tetragonal LiAlSe2 (#115) by r2SCAN+rVV10 => energy of formation -1.08 eV per atom
LaHfIr2 (P4/mmm) by DFT-PBEsol => energy of formation -0.71 eV per atom
tetragonal Ru5PdSi4 (#123) by DFT-r2SCAN => energy of formation -0.49 eV per atom
Ta2Ni (Fmmm) by RPA@r2SCAN => energy of formation -0.08 eV per atom
tetragonal Zr6Ti4AgPd (#139) by r2SCAN+rVV10 => energy of formation -0.09 eV per atom
Sn3S2Se (Immm) by rSCAN => energy of formation -0.41 eV per atom
B19 VPt by RPA@PBEsol (remark: doubtful: it includes the strain energy of another functional's geometry) => energy of formation -0.64 eV per atom
MgTaN2 (I41/amd) by PET-OMat-S (machine-learned potential) => energy of formation -1.15 eV per atom
tetragonal La4SnS3 (#139) by PET-OMat-S (machine-learned potential) => energy of formation -1.77 eV per atom
KNaLi2Be4Sb2P2 (Cm) by mBEEF (remark: doubtful: it includes the strain energy of another functional's geometry) => energy of formation -0.41 eV per atom
WRuIrCu (Pmmm) by DFT-HSE06 => energy of formation 0.06 eV per atom
cubic LiTaIrAl (#216) by PET-MAD-S 1.6 (machine-learned potential) => energy of formation -0.65 eV per atom